Calculated properties

Q: What does LAK with a full core hole on r²SCAN geometries give for an O atom (of a hydroxyl; neighbours Ga at 1.87 Å (which has 4 O), Zn at 2.00 Å (4 O); H at 0.989 Å; 0.99 Å from the defect) at interstitial H (charge +1; as a hydroxyl; nearest metals Ga at 2.3 Å, Zn at 2.4 Å, Zn at 2.5 Å, Ga at 2.6 Å and Zn at 3.2 Å) in amorphous InGaZnO4 (cooled at 3 K/ps) (remark: such values missed their lab check; a learned potential made the glass)?
A: The shift of the onset of the O K-edge absorption (relative to the same atom without the defect) is 1.41 eV and the shift of the centroid of the O K-edge absorption (relative to the same atom without the defect) is 1.15 eV.

Q: What does LAK with a full core hole on r²SCAN geometries give for an O atom (of a hydroxyl; neighbours Zn at 2.01 Å (which has 5 O), Zn at 2.04 Å (4 O), Zn at 2.08 Å (5 O); H at 1.007 Å; 1.01 Å from the defect) at interstitial H (charge +1; as a hydroxyl; nearest metals Zn at 2.3 Å, Zn at 2.3 Å, Zn at 2.5 Å, In at 2.6 Å and In at 2.7 Å) in amorphous indium gallium zinc oxide with an atomic ratio of In:Ga:Zn = 3:1:2 (remark: such values missed their lab check; a learned potential made the glass)?
A: The shift of the onset of the O K-edge absorption (relative to the same atom without the defect) is 1.67 eV and the shift of the centroid of the O K-edge absorption (relative to the same atom without the defect) is 0.88 eV.